[r²SCAN+rVV10] orthorhombic SrLaAgSeS2 (space group #63), (010) surface, outermost layer Sr, subsurface 2 S, from the bulk band edges: ionization energy = 3.83 eV
[r²SCAN] Ba2InGa4Al3 (space group P-4m2), (112) surface, ending in Al over Ga: outer atoms move out from slab middle (Al) = -0.21 Å